Computed values

r2SCAN run on hexagonal Y3MnAl3Ge2 (space group P-62m), V_Y⁰ center, simulation box of 27 atoms (remark: not the ground state; doubtful) finished: total spin magnetic moment of the cell = 7.49 μ_B
PBEsol run on Sr2Ag4SnGe3 (space group C222), Li substituting for Ag (site 1 of 3), 1 in 12 finished: ΔE_sub = -0.3 eV
PET-OMAD-S (machine-learned potential) run on monoclinic La3Pt4ZnCd3 (space group Cm) finished: compression modulus = 90 GPa
LDA run on KAg2VO4 (space group I-42m), (100) surface, 8.7 Å film finished: EA = 4.6 eV